DFT results

* SrIrPtAl2 (P4/nmm): r²SCAN zz component of the Ir electric-field-gradient tensor in its principal axis system 30.3 ×10²¹ V/m², iridium electric field gradient (EFG) asymmetry parameter 0.00
* KNaNdTaO5 (P4/nmm), Mn_Ta defect, in the growth that favours it most: r²SCAN with HSE06 band edges (remark: further charges may be stable) defect formation energy E^f for a mid-gap Fermi level 0.17 eV
* monolayer GaTe on Rh(110): r²SCAN+rVV10 (remark: the sheet didn't stay whole) vacuum level shift on adding the 2D layer -0.302 eV
* Sc4C3(100) [I-43d] on top of Bi12GeO20(100) [I23]: r²SCAN+rVV10 with HSE06 band edges (remark: this method missed its lab check) CBO (Sc4C3 relative to Bi12GeO20) 0.56 eV